Simulation summary

Q: What does r²SCAN+rVV10 give for the surface of amorphous InGaZnO4, initially clean, with HBr adsorbed at an areal density of 0.9 nm⁻² (in-plane supercell area: 1.16 nm2) (remark: one patch of a glass that a learned potential made)?
A: The mean Bader charge before the modification (surface O bonded to 1 H of the added atoms) is -1.19 e, the mean Bader charge after the modification (surface O bonded to 1 H of the added atoms) is -1.24 e, the mean length of the intact back bonds to Ga, In before the modification (surface O bonded to 1 H of the added atoms) is 1.888 Å and the mean length of the intact back bonds to Ga, In after the modification (surface O bonded to 1 H of the added atoms) is 2.012 Å.

Q: What does r²SCAN+rVV10 give for hydroxylated monoclinic HfO2(-111), with 2.3 terminal OH and 2.3 bridging OH per nm², after replacing 3.1 OH per nm² by Cl (in-plane supercell area: 1.31 nm2)?
A: The mean Bader charge before the modification (surface Hf bonded to 1 Cl of the added atoms) is 2.72 e, the mean Bader charge after the modification (surface Hf bonded to 1 Cl of the added atoms) is 2.70 e, the mean length of the intact back bonds to O before the modification (surface Hf bonded to 1 Cl of the added atoms) is 2.158 Å and the mean length of the intact back bonds to O after the modification (surface Hf bonded to 1 Cl of the added atoms) is 2.141 Å.